HfNb3Fe3RuAl16 (P4mm) by r²SCAN (remark: the magnetic order is undecided) → largest atomic moment 2.37 μB, magnetisation 0.20 T, size of the spin polarisation at Fermi level 45 %, lead of parallel spins over the best other order 3.8 meV per magnetic atom
FeGaAl (Cm) by r²SCAN → density 6.40 g/cm³, energy above competing phases 102 meV/atom, cohesive energy 3.78 eV/atom, states at Fermi level 0.28 per eV per atom
Ba3Fe4O9 (Im-3) by r²SCAN+U → gain of a non-collinear order over the lowest collinear one 7.7 meV per magnetic atom, gain of a non-collinear order with the crystal held 8.1 meV per magnetic atom, gain of a non-coplanar order over the lowest flat or collinear one 2.7 meV per magnetic atom, gain of the lowest order found, collinear or not, over the try's own 7.7 meV per magnetic atom, angle between the nearest spins that lie on no one line 125 °, net moment per magnetic atom with spins free to turn 0.00 μB
Cr2Si (Cmcm) by r²SCAN → formation energy -0.13 eV/atom